Compound	System	Method	Remark	Result
Si-N cleavage reaction in the SiN_x wet etch by aqueous NH₃ (model cluster Si(OH)₃-NH₂)	3 additional explicit water molecules, 1 M etchant, associative mechanism	ωB97M-V/SMD//B3LYP-D4	this method missed its lab check; the change with temperature is unreliable; ωB97M-V's Si-N barriers are far below those from measured etch rates	Δ‡G at 80 °C (greatest increase from the reactants or any preceding local minimum) 61.7 kJ/mol; per-bond log10 TST rate (rate in s⁻¹) for 1 M etchant at T = 80 °C 3.7
water-induced Ge–Si bond scission in aqueous GeH₂(SiH₃)-SiH₃ (a molecular model of SiGe)	2 additional explicit water molecules, pure water, direct pathway without an adduct	ωB97M-V/SMD//B3LYP-D4	this method missed its lab check; the change with temperature is unreliable; ωB97M-V's barriers for Ge and SiGe are far above those from measured etch rates	Δ‡G at 80 °C (greatest increase from the reactants or any preceding local minimum) 218.2 kJ/mol; log₁₀(k_TST/s⁻¹) per bond (pure H₂O, 80 °C) -19.4; Δ‡G at 160 °C (greatest increase from the reactants or any preceding local minimum) 230.5 kJ/mol; log₁₀(k_TST/s⁻¹) per bond (pure H₂O, 160 °C) -14.8